formula	symmetry	case	theory	remark	result	experimental value
Hg5S4Se (100) surface	I-4m2, no. 119	thickness t = 8.4 Å	PBEsol	-	ionization potential (IP) 5.4 eV	-
CNTi2	P4/mmm, no. 123	-	LDA	-	atomic volume 9 A^3/atom	-
Se4SnTa	P-3m1, no. 164	Sb substituting for Sn, 1 in every 4 substituted	PBE+D3(BJ)	-	density of states N(E) averaged over approximately EF ± 0.4 eV 0.385 states/eV per atom	-
MnPd2Zn	Pmmm, no. 47	-	RPBE	-	density of states N(E) averaged over approximately EF ± 0.2 eV 0.303 states/eV per atom; mean magnitude of the group velocity on the Fermi surface 6.374 10⁵ m/s; spin polarization ratio near the Fermi energy -16.14 %; maximum atom-resolved spin moment 3.921 μ_B	-
MoSe2TaTe2	P3m1, no. 156	In substituting for Mo, 1 in every 4 substituted	rev-vdW-DF2	-	density of states N(E) averaged over approximately EF ± 0.4 eV 0.684 states/eV per atom	-
SnGeSe2	P21/m	sheet, 2 layers	rev-vdW-DF2	-	ionization potential (IP) 4.9 eV	-
Mo3S4Se4Ta	P3m1, no. 156	neutral Se vacancy defect (site 2 of 4), vs. pure elements, 36 atoms/cell	rev-vdW-DF2	-	E_form 2.9 eV	-
4H-Au	P63/mmc	(0001) surface, 11.9 Å film	PBEsol	-	theoretical energy gap 0.0 eV	bulk Au (Fm-3m): band gap 0 eV (a metal, no gap)
zinc-blende GeSi (110) surface	F-43m, no. 216	H-terminated 9.8 Å slab	PBE	doubtful: it includes the strain energy of another functional's geometry	surface formation energy with respect to the bulk and H2 molecules 0.219 J m⁻²	-
CoMn2Ni (110) surface	P4/mmm, no. 123	thickness t = 8.1 Å	PET-OMat-S (machine-learned potential)	-	surface energy γ 2.1 J m⁻²	-
TaMoC2	P-6m2	Nb substituting for Ta, 25% Nb	r2SCAN	-	lattice parameter a 2.973 angstrom; unit cell dimension c 5.695 angstrom; ⟨dNN⟩ (dopant site, 6-fold coordination) 2.274 angstrom; relative change in mean atomic volume 0.097 %	-
L12 NiPt3 (111) surface	Pm-3m, no. 221	thickness t = 9.0 Å	SevenNet-0 (machine-learned potential)	not the ground state	surface energy γ 1.6 J m⁻²	-
Hf2ZrSe6	C2/m	sheet, 3 layers	PBE0@PBE	-	theoretical lowest direct bandgap 1.974 eV	-
SnSi5GeC5	Cm	-	PET-OMat-S (machine-learned potential)	-	atomic volume 13 A^3/atom	-
HfNiSi2	Pmn21, no. 31	-	PBEsol	-	density of states N(E) averaged over approximately EF ± 0.4 eV 0.307 states/eV per atom	-
Mo2NbS8W	Pmm2, no. 25	-	PBE+D3(BJ)	-	lattice parameter a 3.191 angstrom; unit-cell edge length b 11.93 angstrom; unit cell dimension c 5.532 angstrom	-
Mo2Ta2W	Fmmm, no. 69	-	PET-OMAD-S (machine-learned potential)	-	G_VRH 72.45 GPa; aggregate Young's modulus Y (VRH) 196.6 GPa	-
MoS2Se2W	Cm, no. 8	ultrathin sheet, 3-layer-thick film	r2SCAN+D3(BJ)	-	EA 4.1 eV	-
Hf3N4Zr	P4/mmm, no. 123	neutral Zr vacancy defect, vs. pure elements, 32 atoms/cell	r2SCAN	-	E_form 2.1 eV	-
Zn12SeSTe10	P1	-	r2SCAN	-	ΔEf -0.6 eV/atom	-
MnP-type NiSi (100) surface	Pnma, no. 62	thickness t = 12.8 Å	PBE	-	surface energy γ 2.2 J m⁻²	-
AlAs3Ga2	P21, no. 4	-	HSE06@PBE	-	theoretical largest gap near EF 1.679 eV; theoretical occupied-unoccupied gap 1.679 eV	-
Pt2S3Se3Sn	-	ultrathin sheet	r2SCAN	doubtful	ionization potential (IP) 5.9 eV	-
NTi3Zn3	Fd-3m, no. 227	O substituting for N, 1 in every 4 substituted	MACE-MPA-0 (machine-learned potential)	-	substitutional energy -1.4 eV	-
CuPt-ordered AlInP2	-	-	PBE	-	lattice parameter a 4.050 angstrom; unit cell dimension c 19.89 angstrom	-
NbSe4V	P-6m2, no. 187	Ge substituting for Nb, 1 in every 4 substituted	PBE	-	density of states N(E) averaged over approximately EF ± 0.4 eV 0.552 states/eV per atom; spin polarization ratio near the Fermi energy -13.06 %; total spin moment per cell 3.549 μ_B; maximum atom-resolved spin moment 1.164 μ_B	-
AlGa3N3P	P3m1, no. 156	neutral Al vacancy defect, 32 atoms/cell	PBE	-	density of states N(E) averaged over approximately EF ± 0.4 eV 0.091 states/eV per atom	-
TiCo2Hg	Fm-3m	-	r2SCAN	-	ΔEf 0.1 eV/atom	-
spinel GeNi2O4	-	-	HSE06	doubtful	maximum atom-resolved spin moment 1.704 μ_B	ordered moment 2.2 μB (spinel, for Ni, neutron diffraction)
GeSb2Se4	-	ultrathin sheet	LDA	doubtful	ionization potential (IP) 5.0 eV	-
CoCu5 (001) surface	P2/m, no. 10	thickness t = 12.4 Å	PBEsol	-	density of states N(E) averaged over approximately EF ± 0.2 eV 0.706 states/eV per atom; spin polarization ratio near the Fermi energy -49.39 %; maximum atom-resolved spin moment 1.381 μ_B	-
thortveitite-type In2O7Si2	-	neutral O vacancy defect (site 2 of 3), vs. pure elements, 33 atoms/cell	MACE-MPA-0+D3(BJ) (machine-learned potential)	-	E_form 5.6 eV	-